1. hexagonal GeO2, Mg(Ge), net spin 1 μB at charge +1 and 0 μB at charge 0: HISS (remark: it has rearranged away from the named sites; the same atoms are lower as another defect) mass-weighted displacement ΔQ between charge states +1 and 0 2.86 amu^½ Å, ΔR_max between charge states +1 and 0 0.29 Å
2. baddeleyite (ZrO2), Pt(Zr), net spin 2 μB at charge +2 and 1 μB at charge +1: HSE06 (remark: the same atoms are lower as another defect) mass-weighted displacement ΔQ between charge states +2 and +1 1.74 amu^½ Å, ΔR_max between charge states +2 and +1 0.14 Å
3. hexagonal La2O3 in P-3m1, Sb on La's site, net spin 0 μB at charge +2 and 1 μB at charge +1, in a metastable form at charge +1: HSE06 (remark: one charge is never the lowest (negative U)) mass-weighted displacement ΔQ between charge states +2 and +1 7.65 amu^½ Å, ΔR_max between charge states +2 and +1 0.82 Å
4. monoclinic HfO2, N(O)-N(O) associate, on the O site with 3 Hf neighbours at a mean 2.08 Å and the O site with 3 Hf neighbours at a mean 2.08 Å, net spin 1 μB at charge +3 and 2 μB at charge +2, in a metastable form at charge +3: HSE06 (remark: it has rearranged away from the named sites; the spin is unsure) mass-weighted displacement ΔQ between charge states +3 and +2 2.77 amu^½ Å, ΔR_max between charge states +3 and +2 0.15 Å
5. interstitial oxygen near the interface between amorphous La2O3 and the underlying amorphous SiO2, 3.3 Å into the amorphous La2O3 from interface 1, bonded to 3 La + 1 O at charge 0, bonded to 4 La at charge -2: HSE06 (remark: one site in one model; a metastable level; the defect moves or rebonds away from this site; this method missed its lab check; includes rebonding) mass-weighted displacement ΔQ between charge states 0 and -1 21.1 amu^½ Å
6. wurtzite GaN, Sc(Ga)-Li(Ga) associate, net spin 3 μB at charge +1 and 2 μB at charge 0: HISS (remark: the same atoms are lower as another defect; the spin is unsure) mass-weighted displacement ΔQ between charge states +1 and 0 2.01 amu^½ Å, ΔR_max between charge states +1 and 0 0.19 Å
7. 4H-SiC, Cl(C)-As(Si) associate, on the hexagonal site of Si and the quasi-cubic site of C, net spin 0 μB at charge +2 and 1 μB at charge +1, in a metastable form at charge +1: DD-r2SCAN mass-weighted displacement ΔQ between charge states +2 and +1 1.64 amu^½ Å, ΔR_max between charge states +2 and +1 0.28 Å
8. wurtzite ZnO in P63mc, Se on O's site, net spin 0 μB at charge +2 and 1 μB at charge +1: DD-r2SCAN mass-weighted displacement ΔQ between charge states +2 and +1 9.16 amu^½ Å, ΔR_max between charge states +2 and +1 0.98 Å
9. interstitial H near the Ge(110)/GeO2 interface, 2.4 Å into the Ge from interface 2, bonded to 2 Ge at charge +1, bonded to 1 Ge at charge -1: HSE06 (remark: one site in one model; this method missed its lab check; includes rebonding) mass-weighted displacement ΔQ between charge states +1 and -1 8.7 amu^½ Å
10. N on O's site near the interface of amorphous SiO2 on amorphous InGaZnO4, 5.5 Å into the amorphous SiO2 from interface 1, at a site bonded to 2 Si: HSE06 (remark: one site in one model; a metastable level; this method missed its lab check; includes rebonding) mass-weighted displacement ΔQ between charge states +1 and 0 15.1 amu^½ Å
11. Zn on Al's site near the interface of amorphous Al2O3 on amorphous InGaZnO4, 2.0 Å into the amorphous Al2O3 from interface 2, at a site bonded to 4 O: HSE06 (remark: one site in one model; involves a charge at which the stack's own anions bond to each other; not converged with the cell's size; this method missed its lab check; includes rebonding) mass-weighted displacement ΔQ between charge states +1 and -1 16.1 amu^½ Å
12. zinc-blende ZnTe, Sn(Zn), net spin 0 μB at charge +2 and 1 μB at charge +1: DD-r2SCAN mass-weighted displacement ΔQ between charge states +2 and +1 3.32 amu^½ Å, ΔR_max between charge states +2 and +1 0.12 Å